DFT results

Calculations on the (110) face of C₂Ta₂Ti (space group C2/c, no. 15) (4.4-Å-thick slab) with r2SCAN yield a workfunction of 3.26 eV.
Calculations on the (010) face of LaP₅Y₄ (space group Immm, no. 71) (11.4-Å-thick slab) with PBEsol yield a workfunction of 3.92 eV.
With HSE06, we obtain for the (112̄0) face of GaO₂Pd (space group R3̄m, no. 166) (13.2-Å-thick slab) (remark: doubtful) a workfunction of 4.58 eV.
With r2SCAN, we obtain for the (001) face of Pt₂Ta (space group Pnma, no. 62) (4.3-Å-thick slab) a workfunction of 4.22 eV.
With HSE06, we obtain for the (100) face of CuIr₈ (space group I4/mmm, no. 139) (16.2-Å-thick slab) a workfunction of 4.76 eV.
Calculations on the (110) face of CoIrScSn (space group F4̄3m, no. 216) (8.9-Å-thick slab) with HSE06 yield a workfunction of 4.07 eV.
Calculations on the (110) face of InNbZr₂ (space group P4/mmm, no. 123) (7.5-Å-thick slab) with r²SCAN+D3(BJ) yield a workfunction of 4.24 eV.
Calculations on the (100) face of Ba₂PdSr₃ (space group Immm, no. 71) (8.8-Å-thick slab) with BEEF-vdW yield a workfunction of 2.66 eV.
Calculations on the (110) face of Ni₂ScZn (space group P4/mmm, no. 123) (11.0-Å-thick slab) with HSE06 yield a workfunction of 4.14 eV.
Calculations on the (010) surface of Ba2SrReO6 (space group C2/m) (8.9 Å film) with r2SCAN yield a workfunction of 2.64 eV.
Calculations on the (110) surface of MoMn2Al (space group P4/mmm) (6.2 Å film) with r2SCAN (remark: doubtful) yield a workfunction of 4.46 eV.
With LDA, we obtain for the (101̄0) face of NiP₂Zr₂ (space group P6₃/mmc, no. 194) (9.7-Å-thick slab) a workfunction of 3.62 eV.